formula	space group	case	functional	remark	result
InGa3N2Sb2	C2	Zn substituting for In, 1 in 4	LDA	-	density of states N(E) averaged over approximately EF ± 0.4 eV 0.225 states/eV per atom
Zn₄STe₃	Amm2	neutral Te-on-Zn antisite defect (next to 1 S and 3 Te), simulation box of 32 atoms	HSE06	-	avg. 1NN radial relaxation around the defect (+ outward, − inward) 0.285 angstrom; greatest distance moved by any host atom 0.666 angstrom
La3CoBi	R-3m	In substituting for Bi, 1 in 7	LDA	-	density of states N(E) averaged over approximately EF ± 0.4 eV 0.864 states/eV per atom
SrMoF6	P312	neutral F interstitial, 24-atom cell, from the pure elements	r2SCAN+D3(BJ)-ATM	-	formation energy E_f -2.98 eV
Ga₂Al₅SiP₂Sb₆	Cm	dopants close together	r2SCAN	doubtful: the reference from which the result counts may be unsound	pairwise interaction energy ΔE_int (positive = repulsive) -0.352 eV
Ca₅Ga₃	Fmmm	Ba-on-Ca substitution (4-fold site), 1 out of 20	PBEsol	-	substitution energy E_sub 0.33 eV
YNiGe₂	Cmcm	(001) face, 6.2-Å-thick slab	r2SCAN	-	WF 4.19 eV
C54-titanium disilicide	-	Be-on-Si substitution, 1 out of 24	r2SCAN	-	unit cell dimension a 4.772 angstrom; b 8.207 angstrom; lattice parameter c 8.532 angstrom; average distance from the dopant site to its 10 nearest neighbors 2.623 angstrom; ΔV_atom/V_atom -0.253 %
BaIrSbO₆	P312	neutral interstitial Sb, simulation box of 27 atoms	r2SCAN	-	total spin moment per cell 1 μB; largest single-site spin moment (m_max) 0.283 μB
Ti₈C₃N₂	C2/m	neutral C-on-N antisite defect, vs. pure elements, 26 atoms/cell	r2SCAN	-	formation energy E_f 1.92 eV
Sc₄Sb₂PS	P2/m	neutral Sc vacancy (next to 2 P, 1 S and 3 Sb), vs. pure elements, 32 atoms/cell	OFR2	doubtful: it includes the strain energy of another functional's geometry	formation energy E_f 3.27 eV
Rh₅PtAl₆	C2/m	Zn-on-Al substitution (next to 6 Al, 1 Pt and 7 Rh), 1 out of 18	r2SCAN	-	density of states N(E) averaged over approximately EF ± 0.4 eV 0.324 states/eV per atom
SrSn₂Se₃	P3̄m1	-	GW (G0W0 from r2SCAN)	-	theoretical minimum direct band gap 0.674 eV
CaSnTeO₆	P312	-	r2SCAN+D3(BJ)-ATM	doubtful: it includes the strain energy of another functional's geometry	formation energy from the elements -1.99 eV/atom
Zr₃Pd₅	P4/mmm	(110) face, 12.2-Å-thick slab	HSE06	-	WF 3.87 eV
DyCd₂	P6/mmm	-	r2SCAN	-	mean atomic volume 25.0 A^3/atom